Formula & Space group & Theory & Formation energy [eV/atom] \\
\hline
Rb$_3$Cu$_2$PdCl$_9$ & P$\bar{3}$m1, no. 164 & r²SCAN & -1.36 \\
FeCu$_3$Al$_4$ & P4/mmm, no. 123 & r²SCAN & -0.22 \\
Sc$_2$Ni$_6$Si & C2/m, no. 12 & r²SCAN & -0.52 \\
C$_6$H$_{16}$Cl$_4$MnN$_2$ & P2$_1$/m, no. 11 & r²SCAN+rVV10 & -0.45 \\